{"compound": "cubic BP", "system": "Cr_B defect", "method": "DD-RSH-CAM", "remark": "less sure for a partly filled d or f shell; this method missed its lab check", "transition level above valence band (+1/0) [eV]": 0.69, "transition level below conduction band (+1/0) [eV]": 1.26, "transition level above valence band (0/-1) [eV]": 1.49, "transition level below conduction band (0/-1) [eV]": 0.46}